{"formula": "tetragonal potassium magnesium arsenide KMgAs", "sg": "No. 129", "xc": "HSE06 hybrid DFT", "theoretical E_g (direct) [eV]": 2.00}